Calculated properties

Within HISS, a Si vacancy near the interface of nitrided SiO2 on the polar faces of 4H-SiC (0.6 Å into the 4H-SiC from interface 1, the Si face, (0001), of 4H-SiC against nitrided SiO2, at a site bonded to 3 C + 1 N) (remark: one site in one model; a metastable level in HSE06; the defect moves or rebonds away from this site; a broken-symmetry spin state; the same calculation in HSE06 missed its lab check) is found to have an ε(+1/-1) − E_VBM, 4H-SiC of 2.24 eV and an ε(0/-1) − E_VBM, 4H-SiC of 2.01 eV.